DFT results

GaAs (space group F-43m) doped with 8.1×10²⁰ cm⁻³ Ge occupying 3.7% of the Ga sublattice (periodic dopants in the neutral charge state, lattice vectors of the r2SCAN-relaxed undoped host, spin-orbit effects omitted) was studied in r²SCAN (remark: not checked against measurements; its carriers are neither clearly free nor bound), where its host-core-aligned shift of the valence band maximum (VBM) with doping equals -0.039 eV, its VBM spectral weight equals 99 % and its fraction of the valence band edge state on germanium equals 0.6 %.
Within LAK on r2SCAN+rVV10 geometries, Ta-substituted 2H-WSe2 (P63/mmc, 12.5% of the W sublattice, 2.0×10²¹ dopants/cm³) (layered bulk, neutral dopants in a periodic supercell, undoped r2SCAN+rVV10 lattice parameters, without SOC) (remark: not checked against measurements) is found to have a host-core-aligned shift of the valence band maximum (VBM) with doping of 0.204 eV, a VBM spectral weight of 93 %, a fraction of the valence band edge state on tantalum of 10 %, a minority-spin VBM minus majority-spin VBM of 0.048 eV, a ΔE_C on doping (host-core aligned) of 0.101 eV and a conduction-band-edge spectral weight after doping of 94 %.
InAs (F-43m) with Ga on 6.25% of the In sites (1.1×10²¹ cm⁻³) (periodic array of neutral dopants, at the undoped r2SCAN+rVV10 lattice, no spin-orbit coupling) was studied in LAK on r2SCAN geometries (remark: not checked against measurements), where its host-core-aligned shift of the valence band maximum (VBM) with doping equals -0.010 eV, its VBM spectral weight equals 99 %, its fraction of the valence band edge state on gallium equals 1.1 %, its ΔE_C on doping (host-core aligned) equals -0.067 eV, its conduction-band-edge spectral weight after doping equals 99 % and its percentage contribution of gallium to the conduction band minimum (CBM) equals 3.9 %.
Within r²SCAN, β-Ga2O3 (C2/m) with La on 8.33% of the Ga sites (3.2×10²¹ cm⁻³) (periodic array of neutral dopants, site beside 6 O, at the undoped r2SCAN lattice, no spin-orbit coupling) (remark: not checked against measurements) is found to have a host-core-aligned shift of the valence band maximum (VBM) with doping of -0.067 eV, a VBM spectral weight of 68 %, a fraction of the valence band edge state on lanthanum of 1.5 %, a ΔE_C on doping (host-core aligned) of 0.318 eV, a conduction-band-edge spectral weight after doping of 81 % and a percentage contribution of lanthanum to the conduction band minimum (CBM) of 1.1 %.
Within TASK on r2SCAN geometries, P63mc ZnO containing 2.6×10²¹ cm⁻³ of Ga_Zn substitutional defects (6.25% of Zn sites) (periodic dopants in the neutral charge state, lattice vectors of the r2SCAN-relaxed undoped host, spin-orbit effects omitted) (remark: not checked against measurements) is found to have a host-core-aligned shift of the valence band maximum (VBM) with doping of -0.033 eV, a VBM spectral weight of 81 %, a fraction of the valence band edge state on gallium of 0.1 %, a ΔE_C on doping (host-core aligned) of -0.306 eV, a conduction-band-edge spectral weight after doping of 97 % and a percentage contribution of gallium to the conduction band minimum (CBM) of 6.6 %.
La-doped In2O3 (Ia-3, 6.25% of In sites substituted, 1.9×10²¹ cm⁻³) (charge-neutral periodic doping, site bonded to 6 oxygen atoms, cell fixed to the undoped r2SCAN lattice, dopant site symmetry 2, no spin-orbit interaction) was studied in r²SCAN (remark: not checked against measurements; another form is close in energy, and other methods may prefer it), where its host-core-aligned shift of the valence band maximum (VBM) with doping equals -0.053 eV, its VBM spectral weight equals 94 %, its fraction of the valence band edge state on lanthanum equals 2.0 %, its ΔE_C on doping (host-core aligned) equals 0.240 eV, its conduction-band-edge spectral weight after doping equals 88 % and its percentage contribution of lanthanum to the conduction band minimum (CBM) equals 0.7 %.
Si (Fd-3m) substitutionally doped with 1.5×10²¹ cm⁻³ Tl (3.12 at.%) (periodic dopants in the neutral charge state, lattice vectors of the r2SCAN-relaxed undoped host, spin-orbit effects omitted) was studied in TASK on r2SCAN geometries (remark: not checked against measurements), where its host-core-aligned shift of the valence band maximum (VBM) with doping equals 0.382 eV, its VBM spectral weight equals 79 %, its fraction of the valence band edge state on thallium equals 12 %, its ΔE_C on doping (host-core aligned) equals 0.106 eV, its conduction-band-edge spectral weight after doping equals 95 % and its percentage contribution of thallium to the conduction band minimum (CBM) equals 4.3 %.
In-doped Si (Fd-3m, 7.7×10²⁰ cm⁻³, 1.56 at.% substitutional In) (periodic dopants in the neutral charge state, lattice vectors of the r2SCAN-relaxed undoped host, spin-orbit effects omitted) was studied in r²SCAN (remark: not checked against measurements), where its host-core-aligned shift of the valence band maximum (VBM) with doping equals 0.198 eV, its VBM spectral weight equals 83 %, its fraction of the valence band edge state on indium equals 8.7 %, its ΔE_C on doping (host-core aligned) equals 0.052 eV, its conduction-band-edge spectral weight after doping equals 98 % and its percentage contribution of indium to the conduction band minimum (CBM) equals 1.7 %.
SiGe (F-43m) with Ga on 3.12% of the Si sites (7.3×10²⁰ cm⁻³) (ordered alloy, periodic array of neutral dopants, at the undoped r2SCAN lattice, no spin-orbit coupling) was studied in TASK on r2SCAN geometries (remark: not checked against measurements), where its host-core-aligned shift of the valence band maximum (VBM) with doping equals 0.121 eV, its VBM spectral weight equals 97 %, its fraction of the valence band edge state on gallium equals 3.3 %, its ΔE_C on doping (host-core aligned) equals 0.063 eV, its conduction-band-edge spectral weight after doping equals 99 % and its percentage contribution of gallium to the conduction band minimum (CBM) equals 0.9 %.
2H-WS2 (P63/mmc) substitutionally doped with chlorine to 7.7×10²⁰ cm⁻³ (2.08% of the sulfur sites) (layered bulk, neutral dopants in a periodic supercell, undoped r2SCAN+rVV10 lattice parameters, without SOC) was studied in r2SCAN on r2SCAN+rVV10 geometries (remark: not checked against measurements), where its host-core-aligned shift of the valence band maximum (VBM) with doping equals -0.030 eV, its VBM spectral weight equals 99 %, its fraction of the valence band edge state on chlorine equals 0.2 %, its ΔE_C on doping (host-core aligned) equals -0.082 eV, its conduction-band-edge spectral weight after doping equals 91 % and its percentage contribution of chlorine to the conduction band minimum (CBM) equals 1.8 %.
Ge (Fd-3m) with Ga on 1.56% of the Ge sites (6.8×10²⁰ cm⁻³) (periodic array of neutral dopants, at the undoped r2SCAN lattice, no spin-orbit coupling, conduction band edge taken at L) was studied in HSE06 on r2SCAN geometries (remark: not checked against measurements), where its host-core-aligned shift of the valence band maximum (VBM) with doping equals 0.105 eV, its VBM spectral weight equals 98 %, its fraction of the valence band edge state on gallium equals 2.3 %, its ΔE_C on doping (host-core aligned) equals 0.057 eV, its conduction-band-edge spectral weight after doping equals 98 % and its percentage contribution of gallium to the conduction band minimum (CBM) equals 0.9 %.
Within LAK on r2SCAN geometries, 3C-SiC (F-43m) with In on 3.7% of the C sites (1.8×10²¹ cm⁻³) (periodic array of neutral dopants, at the undoped r2SCAN lattice, no spin-orbit coupling) (remark: not checked against measurements) is found to have a host-core-aligned shift of the valence band maximum (VBM) with doping of -0.254 eV, a VBM spectral weight of 79 %, a fraction of the valence band edge state on indium of 0.9 %, a minority-spin VBM minus majority-spin VBM of 0.015 eV, a ΔE_C on doping (host-core aligned) of -0.050 eV and a conduction-band-edge spectral weight after doping of 88 %.
Within r²SCAN, Ge (Fd-3m) with Sb on 1.56% of the Ge sites (6.8×10²⁰ cm⁻³) (periodic array of neutral dopants, at the undoped r2SCAN lattice, no spin-orbit coupling, conduction band edge taken at L) (remark: not checked against measurements) is found to have a host-core-aligned shift of the valence band maximum (VBM) with doping of -0.054 eV, a VBM spectral weight of 99 %, a fraction of the valence band edge state on antimony of 2.3 %, a ΔE_C on doping (host-core aligned) of -0.054 eV, a conduction-band-edge spectral weight after doping of 99 % and a percentage contribution of antimony to the conduction band minimum (CBM) of 2.4 %.
Si3Ge in the P-4m2 structure with 0.694% substitution of Si by Bi (2.5×10²⁰ cm⁻³) (ordered alloy, periodic array of neutral dopants, site beside 2 Si and 2 Ge, at the undoped r2SCAN lattice, site symmetry mm2, no spin-orbit coupling) was studied in r²SCAN (remark: not checked against measurements; another form is close in energy, and other methods may prefer it), where its host-core-aligned shift of the valence band maximum (VBM) with doping equals -0.010 eV, its VBM spectral weight equals 99 %, its fraction of the valence band edge state on bismuth equals 0.7 %, its ΔE_C on doping (host-core aligned) equals -0.019 eV, its conduction-band-edge spectral weight after doping equals 99 % and its percentage contribution of bismuth to the conduction band minimum (CBM) equals 0.7 %.
Within LAK on r2SCAN geometries, tetragonal SnO2 (P42/mnm) with 4.17% of the Sn atoms replaced by P (1.1×10²¹ cm⁻³) (periodic dopants in the neutral charge state, lattice vectors of the r2SCAN-relaxed undoped host, spin-orbit effects omitted) (remark: not checked against measurements) is found to have a host-core-aligned shift of the valence band maximum (VBM) with doping of 0.113 eV, a VBM spectral weight of 86 %, a fraction of the valence band edge state on phosphorus of 0.0 %, a ΔE_C on doping (host-core aligned) of -0.241 eV, a conduction-band-edge spectral weight after doping of 96 % and a percentage contribution of phosphorus to the conduction band minimum (CBM) of 2.8 %.
Within TASK on r2SCAN geometries, O-substituted GaN (P63mc, N-site dopant fraction 2.08%, dopant density 9.2×10²⁰ cm⁻³) (periodic dopants in the neutral charge state, lattice vectors of the r2SCAN-relaxed undoped host, spin-orbit effects omitted) (remark: not checked against measurements) is found to have a host-core-aligned shift of the valence band maximum (VBM) with doping of -0.049 eV, a VBM spectral weight of 97 %, a fraction of the valence band edge state on oxygen of 0.4 %, a ΔE_C on doping (host-core aligned) of -0.151 eV, a conduction-band-edge spectral weight after doping of 98 % and a percentage contribution of oxygen to the conduction band minimum (CBM) of 1.6 %.
SiGe (space group F-43m) doped with 8.7×10²⁰ cm⁻³ N occupying 3.7% of the Si sublattice (ordered-alloy model without spin-orbit coupling, periodic arrangement of neutral dopant atoms, undoped bulk r2SCAN cell dimensions) was studied in TASK on r2SCAN geometries (remark: not checked against measurements), where its host-core-aligned shift of the valence band maximum (VBM) with doping equals -0.055 eV, its VBM spectral weight equals 94 %, its fraction of the valence band edge state on nitrogen equals 1.8 %, its ΔE_C on doping (host-core aligned) equals -0.031 eV, its conduction-band-edge spectral weight after doping equals 91 % and its percentage contribution of nitrogen to the conduction band minimum (CBM) equals 4.1 %.
Within r²SCAN, Si3Ge (P-4m2) with Ga on 6.25% of the Ge sites (7.5×10²⁰ cm⁻³) (ordered alloy, periodic array of neutral dopants, at the undoped r2SCAN lattice, no spin-orbit coupling) (remark: not checked against measurements) is found to have a host-core-aligned shift of the valence band maximum (VBM) with doping of 0.106 eV, a VBM spectral weight of 97 %, a fraction of the valence band edge state on gallium of 3.9 %, a ΔE_C on doping (host-core aligned) of 0.069 eV, a conduction-band-edge spectral weight after doping of 98 % and a percentage contribution of gallium to the conduction band minimum (CBM) of 2.0 %.
Within LAK on r2SCAN+rVV10 geometries, As-substituted 2H-MoS2 (P63/mmc, 6.25% of the S sublattice, 2.3×10²¹ dopants/cm³) (layered bulk, neutral dopants in a periodic supercell, undoped r2SCAN+rVV10 lattice parameters, without SOC) (remark: not checked against measurements) is found to have a host-core-aligned shift of the valence band maximum (VBM) with doping of 0.238 eV, a VBM spectral weight of 90 %, a fraction of the valence band edge state on arsenic of 7.1 %, a ΔE_C on doping (host-core aligned) of 0.043 eV, a conduction-band-edge spectral weight after doping of 92 % and a percentage contribution of arsenic to the conduction band minimum (CBM) of 0.6 %.
R3m InGaZnO4 with 25% of the Ga atoms replaced by Sc (3.1×10²¹ cm⁻³) (crystalline, separate Ga and Zn layers, periodic dopants (q = 0), undoped r2SCAN cell, w/o SOC) was studied in HSE06 on r2SCAN geometries (remark: not checked against measurements), where its host-core-aligned shift of the valence band maximum (VBM) with doping equals -0.007 eV, its VBM spectral weight equals 98 %, its fraction of the valence band edge state on scandium equals 0.6 %, its ΔE_C on doping (host-core aligned) equals 0.237 eV, its conduction-band-edge spectral weight after doping equals 93 % and its percentage contribution of scandium to the conduction band minimum (CBM) equals 1.6 %.
Re-substituted 2H-MoS2 (P63/mmc, 12.5% of the Mo sublattice, 2.3×10²¹ dopants/cm³) (layered bulk, neutral dopants in a periodic supercell, undoped r2SCAN+rVV10 lattice parameters, without SOC) was studied in LAK on r2SCAN+rVV10 geometries (remark: not checked against measurements), where its host-core-aligned shift of the valence band maximum (VBM) with doping equals -0.093 eV, its VBM spectral weight equals 96 %, its fraction of the valence band edge state on rhenium equals 5.6 %, its minority-spin VBM minus majority-spin VBM equals 0.112 eV, its ΔE_C on doping (host-core aligned) equals -0.108 eV and its conduction-band-edge spectral weight after doping equals 94 %.
Al-doped Ge (Fd-3m, 2.0×10²⁰ cm⁻³, 0.463 at.% substitutional Al) (non-SOC calculation, ordered array of neutral impurities, host at its undoped r2SCAN lattice constants, conduction band edge defined at L) was studied in r²SCAN (remark: not checked against measurements), where its host-core-aligned shift of the valence band maximum (VBM) with doping equals 0.026 eV, its VBM spectral weight equals 99 %, its fraction of the valence band edge state on aluminum equals 0.5 %, its ΔE_C on doping (host-core aligned) equals 0.022 eV, its conduction-band-edge spectral weight after doping equals 99 % and its percentage contribution of aluminum to the conduction band minimum (CBM) equals 0.2 %.
Within LAK on r2SCAN geometries, SiGe (space group F-43m) doped with 3.7×10²⁰ cm⁻³ Sn occupying 1.56% of the Si sublattice (ordered-alloy model without spin-orbit coupling, periodic arrangement of neutral dopant atoms, undoped bulk r2SCAN cell dimensions) (remark: not checked against measurements) is found to have a host-core-aligned shift of the valence band maximum (VBM) with doping of 0.022 eV, a VBM spectral weight of 98 %, a fraction of the valence band edge state on tin of 2.1 %, a ΔE_C on doping (host-core aligned) of 0.000 eV, a conduction-band-edge spectral weight after doping of 99 % and a percentage contribution of tin to the conduction band minimum (CBM) of 0.9 %.
Ga-doped Ge (Fd-3m, 8.1×10²⁰ cm⁻³, 1.85 at.% substitutional Ga) (non-SOC calculation, ordered array of neutral impurities, host at its undoped r2SCAN lattice constants, conduction band edge defined at L) was studied in HSE06 on r2SCAN geometries (remark: not checked against measurements), where its host-core-aligned shift of the valence band maximum (VBM) with doping equals 0.136 eV, its VBM spectral weight equals 97 %, its fraction of the valence band edge state on gallium equals 3.1 %, its ΔE_C on doping (host-core aligned) equals 0.067 eV, its conduction-band-edge spectral weight after doping equals 98 % and its percentage contribution of gallium to the conduction band minimum (CBM) equals 0.9 %.